{"compound": "ScAlCO", "space_group": "P6₃mc", "system": "hole carriers", "method": "r2SCAN + SOC", "Seebeck coefficient at 900 K (doping 1e+18 per cm³) [μV/K]": 720, "Seebeck coefficient at 900 K (doping 1e+19 per cm³) [μV/K]": 523, "Seebeck coefficient at 900 K (doping 1e+20 per cm³) [μV/K]": 327, "Seebeck coefficient at 900 K (doping 1e+21 per cm³) [μV/K]": 144}
{"compound": "AlF3", "space_group": "P4/nmm", "system": "at 300 K", "method": "DFT (r2SCAN)", "cubic forces at classical thermal displacements percent of harmonic": 15, "four phonon percent of heat carrying phonons scattering": 12, "tunnelling percent of conductivity": 31}
{"compound": "SrCoSbO₅", "space_group": "C2/c", "method": "r2SCAN+U", "remark": "without LO-TO splitting", "highest zone-center phonon frequency [cm⁻¹]": 808}
{"compound": "RuAsP", "space_group": "Pmn2₁", "system": "hole carriers", "method": "r2SCAN + SOC", "remark": "The undoped crystal's own electrons and holes change the coefficient by 10 μV/K or more up to 10¹⁹ per cm³ at 600 K and up to 10²⁰ at 900 K, and the second set's often at heavier doping and lower temperature too. Those values hang on the gap, and on giving electrons and holes the same relaxation time. r2SCAN usually makes a gap too narrow. HSE06 gives these bands a gap of 0.95 eV", "highest power factor over relaxation time (with a coefficient of at least 100 microvolt per K, 300 K) [×10¹⁰ W/(m K² s)]": 18}
{"compound": "BaCu9Si4", "space_group": "I4/mcm", "method": "DFT (r2SCAN)", "vibrational free energy (50 K) [meV/atom]": 35, "vibrational free energy (100 K) [meV/atom]": 32, "vibrational free energy (200 K) [meV/atom]": 16, "vibrational free energy (298 K) [meV/atom]": -10, "vibrational free energy (600 K) [meV/atom]": -134, "vibrational free energy (1000 K) [meV/atom]": -356}
{"compound": "SrCu(TeO₃)₂", "space_group": "C2/c", "system": "calculated at 600 K", "method": "DFT (r2SCAN)", "median free path (heat carriers) [nm]": 6.1, "median speed (heat carriers) [km/s]": 2.0, "median lifetime (heat carriers) [ps]": 3.1}
{"compound": "CsNa3Li12Ge4O16", "space_group": "I4/m", "system": "holes", "method": "HSE06 + SOC", "highest power factor over relaxation time (300 K) [×10¹⁰ W/(m K² s)]": 8.0, "highest power factor over relaxation time (600 K) [×10¹⁰ W/(m K² s)]": 10, "highest power factor over relaxation time (900 K) [×10¹⁰ W/(m K² s)]": 12}
{"compound": "Rb₂PbO₃", "space_group": "Cmc2₁", "method": "DFT (r2SCAN)", "remark": "signs depend on the cell's orientation", "ions' part of the Pockels coefficient (r23) [pm/V]": 1.28, "ions' part of the Pockels coefficient (r42) [pm/V]": 1.00, "ions' part of the Pockels coefficient (r51) [pm/V]": -0.97, "ions' part of the Pockels coefficient (r13) [pm/V]": -0.31, "ions' part of the Pockels coefficient (r33) [pm/V]": -0.63}
{"compound": "Ca₂Si₅N₈", "space_group": "Cc", "method": "DFT (r2SCAN)", "remark": "signs depend on the cell's orientation", "piezoelectric stress coefficient (e31) [C/m²]": -0.07, "piezoelectric stress coefficient (e32) [C/m²]": -0.17, "piezoelectric stress coefficient (e33) [C/m²]": -0.27, "piezoelectric stress coefficient (e35) [C/m²]": -0.06}
{"compound": "NaLiNi(PO₄)F", "space_group": "P2₁/c", "system": "calculated at 300 K", "method": "r2SCAN+U", "lattice thermal conductivity [W/(m K)]": 2.4, "isotopically pure lattice thermal conductivity [W/(m K)]": 2.4, "lattice thermal conductivity in 100 nm grains [W/(m K)]": 2.1, "lattice thermal diffusivity [mm²/s]": 0.85, "isochoric heat capacity [MJ/(m³ K)]": 2.82, "heat capacity weighted anharmonic linewidth percent of frequency": 3.2}
{"compound": "Ba₃LaInO₆", "space_group": "R-3c", "method": "DFT (r2SCAN)", "strongest infrared line [cm-1]": 223, "strongest infrared line's intensity [km/mol]": 2643, "total infrared intensity [km/mol]": 8154, "highest polar longitudinal frequency [cm-1]": 500}
{"compound": "magnesium metagermanate ilmenite", "method": "hybrid DFT (HSE06)", "electronic permittivity": 3.30, "refractive index": 1.82, "birefringence": 0.076, "reflectance below the gap": 0.084, "electronic polarisability [Å³ per formula unit]": 5.02, "observed": "MgGeO3 (phase not stated): refractive index 1.759 (at 589 nm, greatest principal value)"}
{"compound": "Cr₃IrN", "space_group": "Pm-3m", "method": "DFT (r2SCAN)", "vibrational free energy (50 K) [meV/atom]": 51, "vibrational free energy (100 K) [meV/atom]": 48, "vibrational free energy (200 K) [meV/atom]": 35, "vibrational free energy (298 K) [meV/atom]": 12, "vibrational free energy (600 K) [meV/atom]": -96, "vibrational free energy (1000 K) [meV/atom]": -297}
{"compound": "Mg₂ZnN₂", "space_group": "C2/m", "method": "DFT (r2SCAN)", "vibrational free energy (50 K) [meV/atom]": 67, "vibrational free energy (100 K) [meV/atom]": 65, "vibrational free energy (200 K) [meV/atom]": 57, "vibrational free energy (298 K) [meV/atom]": 41, "vibrational free energy (600 K) [meV/atom]": -43, "vibrational free energy (1000 K) [meV/atom]": -210}
{"compound": "β-silver gallium oxide", "method": "DFT (r2SCAN)", "remark": "By 300 K the gap moves by over half of itself, which is too much for a theory of second order", "Frohlich coupling (hole)": 5.6, "Frohlich coupling (electron)": 0.97}
{"compound": "arsenopyrite iron arsenic sulfide", "system": "calculated at 600 K", "method": "DFT (r2SCAN)", "median free path (heat carriers) [nm]": 38, "median speed (heat carriers) [km/s]": 4.0, "median lifetime (heat carriers) [ps]": 9.2}
{"compound": "AgAuAl2Te4", "space_group": "I-4", "system": "at 300 K", "method": "r2SCAN+rVV10", "frequency below which heat is carried (50%) [cm-1]": 32, "frequency below which heat is carried (90%) [cm-1]": 87}
{"compound": "Zr₆Bi₂P", "space_group": "P-62m", "method": "DFT (r2SCAN)", "highest phonon energy [meV]": 51}
{"compound": "CaFeOSe", "space_group": "Cmc21", "method": "DFT (r2SCAN)", "rms displacement at 298 K (Ca, a) [Å]": 0.091, "rms displacement at 298 K (Ca, b) [Å]": 0.110, "rms displacement at 298 K (Ca, c) [Å]": 0.092, "rms displacement at 298 K (Fe, a) [Å]": 0.100, "rms displacement at 298 K (Fe, b) [Å]": 0.110, "rms displacement at 298 K (Fe, c) [Å]": 0.102}
{"compound": "Mn₃ZnC", "space_group": "Pm-3m", "method": "DFT (r2SCAN)", "rms displacement along one axis at 298 K (Mn) [Å]": 0.078, "rms displacement along one axis at 298 K (Zn) [Å]": 0.083, "rms displacement along one axis at 298 K (C) [Å]": 0.064}
{"compound": "Cd₄TeSe₂S", "space_group": "I-42m", "system": "calculated at 300 K", "method": "r2SCAN+rVV10", "frequency below which heat is carried (50%) [cm-1]": 23, "frequency below which heat is carried (90%) [cm-1]": 59}
{"compound": "SrCuScSeS₂", "space_group": "Cmcm", "method": "HSE06 + SOC", "undoped Seebeck coefficient with scattering by density of states (900 K) [μV/K]": -247}
{"compound": "TeSe₃O", "space_group": "P1", "method": "r2SCAN + SOC", "remark": "The undoped crystal's own electrons and holes change the coefficient by 10 μV/K or more up to 10¹⁸ per cm³ at 900 K, and the second set's often at heavier doping and lower temperature too. Those values hang on the gap, and on giving electrons and holes the same relaxation time. r2SCAN usually makes a gap too narrow. HSE06 gives these bands a gap of 1.97 eV", "undoped conductivity over relaxation time (best conducting, 900 K) [×10¹⁸ per Ω m s]": 0.0021, "undoped conductivity over relaxation time (second, 900 K) [×10¹⁸ per Ω m s]": 0.00093, "undoped conductivity over relaxation time (third, 900 K) [×10¹⁸ per Ω m s]": 0.00059}
{"compound": "ordered Zr₃In₀.₂₅Al₀.₇₅", "space_group": "P4/mmm", "method": "DFT (r2SCAN)", "resistivity rise at 300 K [% per K]": 0.36, "resistivity at 77 K [μΩ cm]": 7.2, "resistivity of 8nm wire along best of three axes at 300 K [μΩ cm]": 62, "current weighted mean free path at 300 K [nm]": 3.9, "Drude lifetime at 300 K [fs]": 9.3, "electronic thermal conductivity by Wiedemann Franz at 300 K [W/(m K)]": 16}